Pt2Sn4Ta2PSe15 (Cm), near configuration / r2SCAN (remark: doubtful: it includes the strain energy of another functional's geometry) / pairwise interaction energy ΔE_int (positive = repulsive) -0.149 eV
SnIn7La4Ca2Sr2 (Cm), near configuration / r2SCAN+SOC (remark: doubtful: it includes the strain energy of another functional's geometry) / pairwise interaction energy ΔE_int (positive = repulsive) 0.066 eV
PtAl7Fe8 (I4/mmm), near configuration / PBEsol (remark: doubtful: the cells may differ in a second way, such as a distortion that only some of them made, so their differences needn't come from the stated change) / pairwise interaction energy ΔE_int (positive = repulsive) 0.168 eV
Au2Ir6TaY7 (I4mm), near configuration / SevenNet-l3i5 (machine-learned potential) / pairwise interaction energy ΔE_int (positive = repulsive) -0.338 eV